Calculated properties

Calculations on neutral antisite vanadium on the Ta sublattice in VTaSe4 (P-6m2) (biaxially strained by -0.8% in the (0001) plane, supercell of 24 atoms, pure-element chemical potentials) with GGA-PBE (remark: doubtful: it includes the strain energy of another functional's geometry) yield a ΔEf of 0.15 eV.